First-principles data

Task: estimate the HSE06 result for LiDyTe₂ (R3̄m) (remark: 4f levels left out).
Answer: calculated band-gap energy 1.53 eV